Computed values

| crystal | symmetry | theory | result |
|---|---|---|---|
| NaLaPo2 | R-3m | HSE | calculated smallest direct gap 2.61 eV; calculated band gap with SOC 0.96 eV; calculated direct band gap with SOC 1.94 eV |
| SrAg₂GeO₄ | I222 | r²SCAN | calculated smallest direct gap 1.31 eV |
| Ra₂Cu(OH)₆ | P2₁/c | r2SCAN+U | calculated smallest direct gap 3.31 eV; calculated band gap with SOC 2.48 eV |
| LiMnPa₂Se₆ | R3 | r2SCAN+rVV10 | calculated smallest direct gap 0.37 eV; calculated band gap with SOC 0.14 eV |
| Mn2SnO4 | Pbam | HSE | calculated smallest direct gap 1.97 eV; calculated band gap with SOC 1.97 eV |
| CuMg₃Cl₈ | C2/m | r2SCAN+rVV10 | calculated smallest direct gap 0.89 eV |
| InTa₇O₁₉ | P6̄c2 | HSE | calculated smallest direct gap 3.65 eV; calculated band gap with SOC 3.57 eV; calculated direct band gap with SOC 3.57 eV |
| Mn₂O(PO₄) | Pnnm | HSE | calculated smallest direct gap 1.78 eV |